DFT results

Task: estimate the r2SCAN result for an O atom (neighbours Ga at 1.98 Å (which has 5 O), Ga at 1.99 Å (5 O), In at 2.08 Å (4 O)) in amorphous indium-gallium oxide (1:5 In:Ga) (undefected host, quenched structure no. 7) (remark: not checked against measurements; a learned potential made the glass).
Answer: O 1s BE shift (initial state only) vs. mean O BE of the defect-free film -0.59 eV

Task: estimate the HSE06 result for near-interfacial C-site Si in the SiO$_{2}$/4H-SiC(11-20) system (6.8 Å into the 4H-SiC from interface 1, at a site bonded to 4 Si, Fermi level at the VBM of 4H-SiC, against Si and graphite) (remark: one site in one model; not checked against measurements).
Answer: E^f (q = +2) 4.08 eV, E^f (q = +1) 3.86 eV and E^f (q = 0) 4.12 eV

Q: What does HSE06 give for the F$_{\mathrm{i}}$–Sn$_{\mathrm{Ga}}$ complex in hexagonal gallium(III) nitride (lowest-energy configuration for each charge state) (remark: not checked against measurements)?
A: The formation energy change ΔE$_{form}$ of the defect in charge state 0 for a -1.5% hydrostatic change in cell volume is 264 meV, the formation energy change ΔE$_{form}$ of the defect in charge state 0 for a +1.5% hydrostatic change in cell volume is -253 meV, the ΔE$_{form}$ (-2% biaxial strain, (001) plane, q = 0) is 568 meV, the ΔE$_{form}$ (+2% biaxial strain, (001) plane, q = 0) is -526 meV, the strain-induced shift in formation energy for the lowest-energy defect orientation, uniaxial stress along [100], -1% strain, q = 0 is 86 meV and the strain-induced shift in formation energy for the lowest-energy defect orientation, uniaxial stress along [100], +1% strain, q = 0 is -96 meV.

Q: What does r2SCAN give for a Ga atom (bonded to 4 O; 1.98 Å from the defect) at an O vacancy (charge +2; the missing O was bonded to 3 Ga; nearest metals Ga at 2.0 Å, Ga at 2.1 Å, Ga at 2.2 Å, In at 3.2 Å and Ga at 3.7 Å) in amorphous indium-gallium oxide (1:2 In:Ga) (remark: such values missed their lab check; a learned potential made the glass; includes a lasting rearrangement of the glass)?
A: The nuclear quadrupole coupling constant C_Q of ⁷¹Ga is 33.3 MHz and the asymmetry η$_{Q}$ of the quadrupole coupling tensor is 0.84.

Q: What does r2SCAN+rVV10 give for the band of the rock of CH3 bonded to Si (mixed with the antisymmetric Si-C stretch of CH3 bonded to Si; the 2nd highest in wavenumber of 3 such; 2 modes per cell) at the reacting site before the step O-SiMe3* + GaMe3 → O-GaMe2* + SiMe4 (earlier: SiMe3(NMe2) binds at O-H and loses NMe2 as HNMe2) on α-cristobalite SiO2(101) with 4.9 single silanols per nm² (1.6 nm² cell) (remark: such values missed their lab check in r2SCAN+rVV10)?
A: The ω$_{harm}$ (lowest mode of the band) is 758 cm-1 and the upper end of the band's harmonic frequency range is 767 cm-1.

Task: estimate the harmonic transition-state theory on rev-vdW-DF2 result for HCOOH* dissociation to CHOH* + O* on PF$_{3}$/Mo(110) with 3.6 PF$_{3}$ species/nm² (periodic surface cell of 1.12 square nanometres) (remark: this method missed its lab check on clean surfaces' barriers).
Answer: log₁₀ of the forward rate constant k$_{f}$ (s⁻¹) at 200 °C 9.5, log₁₀ of the forward rate constant k$_{f}$ (s⁻¹) at 300 °C 10.2, log₁₀ of the forward rate constant k$_{f}$ (s⁻¹) at 400 °C 10.7 and common logarithm of the rate constant of the back reaction in s⁻¹ per site, at 300 °C and unit coverages -1.4

Q: What does r2SCAN give for the Sr$_{\mathrm{Hf}}$–S$_{\mathrm{O}}$ complex in monoclinic hafnia (defect charge 0, O site with CN = 3, host d(O–Hf) = 2.04–2.14 Å) (remark: such values missed their lab check)?
A: The initial-state O 1s BE shift vs. pristine bulk (one atom, 4.3 Å from defect center) is 0.43 eV and the initial-state O 1s BE shift vs. pristine bulk (one atom, 4.8 Å from defect center) is 0.38 eV.

Q: What does PBEsol give for a single tungsten adatom on the (111) surface of copper whose outermost layer is 25 at.% tungsten (remark: the same calculation in r2SCAN+rVV10 missed its lab check on metal adatoms; the added element's arrangement is assumed; one such structure, met by chance)?
A: The adsorption energy vs. the gas-phase atom in the incorporated or restructured geometry is -8.452 eV.